Q: What does r²SCAN give for the (102) surface of W2C [Pbcn] (slab: large)?
A: The r²SCAN adsorption energy of H2O is -1.14 eV, the r²SCAN adsorption energy of NH3 is -1.42 eV and the E_ads(H2O) − E_ads(NH3) (r2SCAN) is 0.282 eV.